r2SCAN meta-GGA predicts that Cu₃Ag intermetallic (I4/mmm) has a phonon resistivity ρ_ph perpendicular to c at T = 300 K of 2.182 μΩ cm, a phonon-limited electrical resistivity ρ_c at 300 K of 2.087 μΩ cm, a λ_ep of 0.153 and an electron mean free path λ (300 K) of 35.40 nm.